Simulation summary

We ran rev-vdW-DF2//r2SCAN+rVV10 on the reaction N-H* + Hf(NMe2)4 → N-Hf(NMe2)3* + HNMe2 (Hf(NMe2)4 = tetrakis(dimethylamido)hafnium) at a full inhibitor layer of (3-aminopropyl)triethoxysilane (bound by APTES → SiC9H22NO3* + H*; 1.7 per nm²), less one molecule per cell, on amorphous Si3N4 with 4.3 NH2 and 4.3 NH per nm² (1.16 nm² cell) (remark: not checked against measurements; its edge-sharing tetrahedra may be unusually reactive; one patch of a glass that a learned potential made; the slab has a lower form) and found that its saddle-point energy relative to the isolated reactants is -0.46 eV, its activation barrier from the adsorbed state is 0.27 eV, its transition-state energy difference between the inhibited and uninhibited surfaces (inhibited − uninhibited, each at its best site) is 0.18 eV, its ΔE_rxn (separated reactants → adsorbed products) is -0.61 eV and its reaction energy from the separated reactants to the separated products is -0.88 eV.
We ran transition-state theory on r2SCAN+rVV10 on the reaction Mo(NtBu)2(NMe2)* + H2 → MoH(NtBu)2* + HNMe2 on amorphous MoO3 with 4.1 OH per nm² (a model of molybdenum's native oxide), carrying the product of O-H* + Mo(NtBu)2(NMe2)2 → O-Mo(NtBu)2(NMe2)* + HNMe2 (1.46 nm² periodic slab, gas held at 10 Pa) (remark: not checked against measurements; from a constrained structure, not a true saddle; one patch of a glass that a learned potential made; with estimated vibrations) and found that its Arrhenius activation energy Ea with the adsorbed state as initial state, T = 250 °C is 1.00 eV, its log10 of the prefactor of the reaction from the adsorbed state in s⁻¹ at 250 °C is 12.0, its log10[k(250 °C)/s⁻¹] for the adsorbed precursor state reacting is 2.3 and its log10 of the fraction of impinging molecules that react at 250 °C is -10.6.
We ran r2SCAN+rVV10 on bis(ethylcyclopentadienyl)ruthenium adsorbed on a full inhibitor layer of (dimethylamino)trimethylsilane (bound by SiMe3(NMe2) → SiC3H9* + C2H6N*; 0.8 per nm²) on clean a-HfO₂ surface (in-plane cell area 1.19 nm²) (remark: one patch of a glass that a learned potential made) and found that its minimum interatomic distance between C of the adsorbed molecule and Hf of the substrate surface is 3.17 angstrom, its h(Ru) of the precursor above the uppermost heavy atom of the unperturbed layer is 0.3 angstrom and its Bader charge of the adsorbate is 0.00 e.
We ran transition-state theory on r2SCAN+rVV10 on the reaction [C6H3N3]H* + RuO4 → [C6H3N3]ORuO2(OH)* at a full inhibitor layer of benzotriazole (bound by benzotriazole → C6H4N3* + ½ H2; 4.7 per nm²) on clean (111) surface of copper (1.48 nm² periodic slab, gas held at 10 Pa) (remark: not checked against measurements; from a constrained structure, not a true saddle; the adsorbed precursor is ionized, so this holds only at about one per cell; with estimated vibrations) and found that its log10 of the prefactor of the reaction from the adsorbed state in s⁻¹ at 250 °C is 11.6.
When the reaction O-H* + SiMe2(C2H4CF3)(NMe2) → O-SiMe2(C2H4CF3)* + HNMe2 (SiMe2(C2H4CF3)(NMe2) = (dimethylamino)dimethyl(3,3,3-trifluoropropyl)silane) on a-Al₂O₃ with an OH site density of 7.2 sites/nm² (in-plane cell area 1.11 nm²) is calculated with ωB97M-V//r2SCAN+rVV10 (remark: not checked against measurements; one patch of a glass that a learned potential made; the slab has a lower form), the ΔE_rxn (separated reactants → adsorbed products) is -2.11 eV and the by-product desorption energy is 0.79 eV.
We ran transition-state theory on HSE06-D3(BJ)//r2SCAN+rVV10 on (cyclopentadienyl)tris(dimethylamido)hafnium adsorbed on α-cristobalite SiO₂(101) with 4.9 Q³ silanols per nm² (in-plane cell area 1.63 nm²) (remark: not checked against measurements) and found that its Arrhenius activation energy of molecular desorption at 250 °C is 1.08 eV, its log10 of the molecular desorption rate constant in s⁻¹ at 150 °C is 6.8, its log10 of the molecular desorption rate constant in s⁻¹ at 250 °C is 9.3, its log10 of the molecular desorption rate constant in s⁻¹ at 350 °C is 10.9 and its log10 of the molecular desorption rate constant in s⁻¹ at 450 °C is 12.1.
When the reaction [C6H6N]* + Co(CO)3(NO) → [C6H6N]Co(CO)2(NO)* + CO at a full inhibitor layer of aniline (bound by aniline → C6H6N* + ½ H2; 4.5 per nm²) on clean TiN(100) (1.78 nm² periodic slab, gas held at 10 Pa) is calculated with transition-state theory on r2SCAN+rVV10 (remark: not checked against measurements; a higher saddle may lie on the way; no saddle was found; the products lie above the transition state; with estimated vibrations), the log10 of the net rate per site in s⁻¹ at 150 °C, ignoring competing reactions is -26.8, the log10 of the net rate per site in s⁻¹ at 250 °C, ignoring competing reactions is -22.0 and the log10 of the net rate per site in s⁻¹ at 350 °C, ignoring competing reactions is -18.8.
We ran r2SCAN+rVV10 on the reaction [C2H5S2]* + Ru(tmm)(CO)3 → [C2H5S2]Ru(tmm)(CO)2* + CO (Ru(tmm)(CO)3 = tricarbonyl(trimethylenemethane)ruthenium) at a full inhibitor layer of 1,2-ethanedithiol (bound by ethanedithiol → C2H5S2* + ½ H2; 3.2 per nm²) on clean (0001) surface of ruthenium (in-plane cell area 1.57 nm²) (remark: not checked against measurements; the top may be a constrained point on the way into the layer) and found that its saddle-point energy relative to the isolated reactants is 0.82 eV.